DFT results

formula	space group	method	remark	hole effective mass mh* harmonically averaged over directions [m₀]
K2NaI3	Immm, #71	SCAN+rVV10	-	1.057
Rb10CuAuO4Te2	I4/mmm, #139	SCAN	doubtful	3.495